First-principles data

Sr2NbVO6 (space group I4/m); r2SCAN+U; E_hull: 0.0 meV/atom; D_calc: 5.54 g cm⁻³